LDA run on CuTiZr (I4mm), (110) surface plane, 8.6 Å thick film (remark: doubtful: it includes the strain energy of another functional's geometry) finished: surface energy = 2.09 J m⁻²
PBEsol run on Ni₃Y₂B₆ (Cmmm), (010) surface plane, 8.6 Å thick film finished: surface energy = 3.05 J m⁻²
vdW-DF-cx run on BaPdNiGa (R3m), (11-20) surface, 8.6 Å film (remark: doubtful: it includes the strain energy of another functional's geometry) finished: surface energy = 1.08 J m⁻²
r2SCAN run on SnTiS₄ (P2₁/c), (001) surface plane, 6.1 Å thick film finished: surface energy = -0.13 J m⁻²
PET-OMat-S (machine-learned potential) run on PtCoIr₂ (P4mm), (110) surface plane, 3.8 Å thick film finished: surface energy = 2.48 J m⁻²
HSE06 run on Ag₂Au₂Mg₃ (R3̄m), (0001) surface plane, 6.7 Å thick film (remark: doubtful: it includes the strain energy of another functional's geometry) finished: surface energy = 0.88 J m⁻²
r2SCAN+SOC run on InPtY₂ (P4/mmm), (110) surface plane, 10.0 Å thick film finished: surface energy = 0.96 J m⁻²
LDA run on Ir2Rh (Immm), (001) surface, 12.1 Å film (remark: doubtful: it includes the strain energy of another functional's geometry) finished: surface energy = 4.01 J m⁻²
HSE06 run on δ-Al₃Pd₂, (112̄0) surface plane, 4.2 Å thick film (remark: doubtful: it includes the strain energy of another functional's geometry) finished: surface energy = 1.47 J m⁻²
HISS run on Sr2CuO2ClI (I4mm), (100) surface, 7.9 Å film (remark: doubtful: it includes the strain energy of another functional's geometry) finished: surface energy = 0.70 J m⁻²
r2SCAN run on AgNaF₂ (C2/m), (100) surface plane, 8.2 Å thick film finished: surface energy = 0.26 J m⁻²
HSE06 run on Al₄GaN₅ (I4̄), (100) surface plane, 3.5 Å thick film finished: surface energy = 3.67 J m⁻²